DFT results

formula	case	functional	remark	r(In-C) [angstrom]	distance from In to the nearest surface O atom [angstrom]	longest adsorbate–surface In–O bond [angstrom]	z − z(top heavy atom of the adsorbate-free surface) [angstrom]
GaAs(110) with one OH on each surface Ga atom and one H on each surface As atom	In atom (in C2H6In; bonded to 2 C, and to 2 O of the surface) of the adsorbed product of the step O-H* + InMe3 → O-InMe2* + CH4, θ = 0.74 nm⁻²	r2SCAN+rVV10	the surface is metastable, as it has a lower form; the product may have lower forms	2.16	2.08	2.32	1.4